DFT results

YScB4 (yttrium scandium boride) (P6/mmm), neutral Y antisite on the Sc site (YSc), 24-atom cell by r²SCAN+rVV10 -> near-Fermi-level density of states (DOS, window half-width ≈ 0.4 eV) 0.286 states/eV per atom
ZrNi2Si2 (zirconium nickel silicide) (I4/mmm), Au replacing Si (AuSi), 1 in 10 by DFT (PBEsol) -> near-Fermi-level density of states (DOS, window half-width ≈ 0.4 eV) 0.656 states/eV per atom
YSnSe2O (Cmme) by HSE06+D3(BJ) -> near-Fermi-level density of states (DOS, window half-width ≈ 0.4 eV) 0.130 states/eV per atom
Ca2AgGaN (calcium silver gallium nitride) (P21/m), (0 1 0) surface, 5.4 Å film by DFT (r2SCAN) -> surface energy σ 1.02 J/m2
CoSnF6 (cobalt tin fluoride) (R-3), Mn replacing Co (MnCo), 1 in 4 by DFT (r2SCAN) -> net magnetic moment of the simulation cell (spin only) 14 μB, maximum spin magnetic moment on a single atom 4.413 μB
CaMgNbN3 (calcium magnesium niobium nitride) (C2) by hybrid DFT (HSE06) (remark: doubtful: it includes the strain energy of another functional's geometry) -> formation energy per atom -1.14 eV per atom
intermetallic Hf2Pd9Sn (P4/mmm), neutral Hf antisite on the Pd site (HfPd) (site 4 of 4), 24-atom cell by DFT (PBEsol) -> near-Fermi-level density of states (DOS, window half-width ≈ 0.4 eV) 0.357 states/eV per atom
intermetallic SrZrPd2 (P4/mmm), neutral Sr vacancy (VSr), 32-atom cell, from the pure elements by DFT (r2SCAN) -> defect formation energy 0.88 eV
TaRuPt2 (P4/mmm), Mo substituting for Ta, 1 in 8 by hybrid DFT (HSE06) -> substitution energy 2.43 eV
intermetallic CoAgCu5 (R3m), (11-20) surface, 3.9 Å film by DFT (r2SCAN) -> magnetization M 0.27 μ_B/atom
Sc3AsTe (P21/m) by optB88-vdW -> near-Fermi-level density of states (DOS, window half-width ≈ 0.4 eV) 0.849 states/eV per atom
CuZnCr4S8 (copper zinc chromium sulfide) (I-4m2), neutral S vacancy (VS) (next to 3 Cr and 1 Cu), 28-atom cell by HISS -> net magnetic moment of the simulation cell (spin only) 24 μB, maximum spin magnetic moment on a single atom 3.000 μB